First-principles data

1. Si2H6 adsorbed on Ir(111), with a quarter layer of O in fcc hollows (2×2), coverage 0.98 per nm², reacted: split into SiOH (with O from the surface, on Ir), 4 × H (on Ir) and SiH (on Ir and O), 4 Si-H and 1 Si-Si bonds opened: RPBE shortest bond from adsorbate Si to surface Ir 2.38 Å